r2SCAN with HSE06 band edges predicts that a cadmium atom occupying an aluminum lattice site in cubic ordered Ga0.25Al0.75P (space group P-43m) (ordered alloy, at the chemical-potential limit that minimizes the defect formation energy, μ_Cd = -0.07 eV and μ_Al = -1.23 eV referenced to the elements) (remark: not converged with the cell's size; not checked against measurements) has a formation energy with Fermi level at valence band top (charge 0) of 1.41 eV.
PBEsol ΔSCF on r2SCAN+rVV10 geometries gives a C atom (bonded to 3 H and Pt, and to Ru of the surface) of intact adsorbed Pt(MeCp)Me3 on clean (110)-oriented RuAl surface (surface coverage 1.00 nm⁻²) (remark: not checked against measurements; partly dissociated, with a bond stretched by over 18%; at best metastable, as a reacted form is lower) a core-level C 1s binding-energy shift (relative to C bonded to 3 H and Pt in gaseous Pt(MeCp)Me3, after adding the adsorbate-free surface's work function) of -0.82 eV.
rev-vdW-DF2//r2SCAN+rVV10 gives the reaction FeCl2* + F* + SiCl4(g) → FeCl3* + SiFCl3(g) at a top Fe atom (originally bonded to 5 F) on FeF3(01-12) at its fivefold site (surface unit cell of 1.33 nm²) (remark: not checked against measurements; a state may be metastable) a reaction energy of the ligand's uptake of 0.16 eV.
rev-vdW-DF2 gives the reaction Mo(acac)3* → Mo(acac)2* + acac* on Mo(110) precovered with 4.6 CH3 per nm² (1.75 nm² cell, acac: acetylacetonate) (remark: this method missed its lab check on clean surfaces' barriers) an activation barrier from the adsorbed reactant of 1.49 eV.
PW6B95-D3(BJ)//ωB97X-D3(BJ) gives the complex between the products Hf(CH3O)3Br and CH3OH of the gas-phase Hf(CH3O)4 + HBr protolysis (singlet state) (remark: not checked against measurements) an enthalpy at 298 K relative to the separated reactants of -92.8 kJ/mol.
r2SCAN+rVV10 predicts that a surface Ta atom (bonded to H and 3 N, and to O and C of the adsorbate; level with the adsorbate-free surface's top heavy atom) beside reacted acetic acid (split into C2H3O (on Ta), O (on Ta) and H (on Ta)) on bare θ-TaN(0001), ending in Ta (surface coverage 1.12 nm⁻²) (remark: the surface is metastable, as it has a lower form; other products may be lower) has a bond length Ta-H of 2.02 Å, a shortest bond length Ta-N of 2.22 Å, a longest bond length Ta-N of 2.28 Å, a bond length Ta-O (to the adsorbate) of 2.25 Å and a bond length Ta-C (to the adsorbate) of 2.25 Å.
DFT-HSE06 predicts that Zr on Sc's site in cubic Sc2O3 (space group Ia-3) (on the Sc site with 6 O neighbours at a mean 2.12 Å, net spin 0 μB at charge +1 and 1 μB at charge 0) (remark: one charge is never the lowest (negative U)) has a transition level above valence band (+1/0) of 5.24 eV and a transition level below conduction band (+1/0) of 0.47 eV.
PBE0-D3(BJ) on r2SCAN+rVV10 geometries predicts that the reaction Ge-S + NH3 → Ge-NH2 + H-S of one molecule with one Ge-S bond in amorphous GeS2 (at one 2.21 Å bond picked as typical, with the attacked Ge bonded to 4 S, and the leaving S to 2 Ge at an angle of 99° to the bond) (remark: a learned potential made the glass) has a calculated gap of the cell at Γ (before the molecule comes) of 3.29 eV, a calculated gap of the cell at Γ (with the molecule beside it, before it reacts) of 3.33 eV, a calculated gap of the cell at Γ (at the transition state) of 3.29 eV and a calculated gap of the cell at Γ (in the product) of 3.36 eV.
DFT-r2SCAN gives Na on Ga's site in zinc-blende GaAs (space group F-43m) (in its lowest form at each charge) a transition level above valence band (-1/-2) of 0.35 eV, a pressure coefficient of the transition level's height above the valence band (-1/-2) of 8 meV/GPa and a pressure coefficient of the transition level's depth below the conduction band (-1/-2) of 103 meV/GPa.
DFT-HSE06 predicts that a V_O–F pair near the orthorhombic HfO2(100)/amorphous SiO2 heterointerface (at a depth of 0.3 Å in orthorhombic HfO2, measured from interface 1) (remark: one site in one model; not checked against measurements) has a binding energy (positive if bound) relative to a free F atom (Fermi level at the VBM of orthorhombic HfO2) of 2.27 eV, a binding energy (positive if bound) relative to a free F atom (Fermi level at mid-gap of orthorhombic HfO2) of 5.28 eV and a binding energy (positive if bound) relative to a free F atom (Fermi level at the CBM of orthorhombic HfO2) of 1.89 eV.
r2SCAN+rVV10 on rev-vdW-DF2 geometries gives an ordered monolayer of the phosphonic acid C4H11O3P (R-PO(OH)2 → RPO3H* + H*, R = butyl, H* on a surface anion) on unfunctionalized AlN(10-10) (remark: this kind of calculation missed its lab check; at one density or more, protons moved, so the layer isn't quite the equation's product; at one density or more, the molecules pull a cation off the surface, and may etch it) a packing density with the lowest energy per molecule (out of 2.59, 3.24 and 4.32) of 3.24 molecules/nm².
DFT-r2SCAN gives an extra N atom in amorphous Al60Ti40 (mean over cells, without zero-point energy) (remark: not checked against measurements; for H in metallic glasses such barriers are mostly above the measured ones; a learned potential made the glass) an activation energy of permeation (per atom, from N2 gas) of -1.00 eV and an activation energy of diffusion of 1.96 eV.
DFT-r2SCAN gives Sb at the Mo/β-Si3N4 coincidence phase boundary, (110) plane of Mo against (0001) plane of β-Si3N4 (area per solute 1.05 nm², supercell with 15:2 surface cells, rotation angle 19.5°, in-plane strains in Si3N4 of 3.6% and 1.5%) (remark: this method missed its lab check; an idealized interface, with no sites tried inside the Si3N4; the fracture surfaces are metastable) a Rice-Wang change in the work of separation per solute atom (negative if embrittling) (solute on the Mo fracture surface) of -1.39 eV and a change in the work of separation per area (solute on the Mo fracture surface) of -0.21 J/m².
DFT-HSE06 gives Sr on Hf's site next to Y on Hf's site in HfO2 (space group Pca21) (charge 0, spin 1/2, about C1 symmetry, nucleus: Y with 8 O at 2.10 to 2.53 Å, part of the defect, 4.34 Å from the atom with the most spin) (remark: a lower, rearranged state exists; the electron may be partly the host's own; the isotropic part lacks core polarization) an isotropic ⁸⁹Y hyperfine coupling a of -0.36 MHz and an axial ⁸⁹Y hyperfine coupling b (A∥ = a + 2b) of -0.31 MHz.
harmonic transition-state theory on r2SCAN+rVV10//rev-vdW-DF2 predicts that SiCl2N(C(CH3)(NCH(CH3)2))(CH(CH3)2)(a) → SiClN(C(CH3)(NCH(CH3)2))(CH(CH3)2)(a) + Cl(a) over NiSi(010) (Ni/Si-terminated, axes b < a < c) (remark: the same calculation in rev-vdW-DF2 missed its lab check on barriers) has a log10 of the forward rate constant in s⁻¹ (200 °C) of 10.4, a log10 of the forward rate constant in s⁻¹ (300 °C) of 10.8, a log10 of the forward rate constant in s⁻¹ (400 °C) of 11.0 and a log10 of the backward rate constant in s⁻¹ (300 °C, per site at unit coverages) of 6.2.
DFT-HSE06 gives a regular Ge-Ge bond with added H near the GeO2/Ge(001) interface (model 2) (d_int = 0.0 Å (in Ge, from interface #1)) (remark: one site in one model; not checked against measurements) a binding energy (positive if bound) relative to a free H atom (charge 0 before and after) of 0.89 eV.